With r2SCAN, we obtain for ScCo6Ge6 (P-62m) an elastic modulus c$_{11}$ of 306 GPa, an elastic modulus c$_{12}$ of 93.5 GPa, an elastic modulus c$_{13}$ of 82.2 GPa, an elastic modulus c$_{33}$ of 444 GPa and an elastic modulus c$_{44}$ of 89.6 GPa.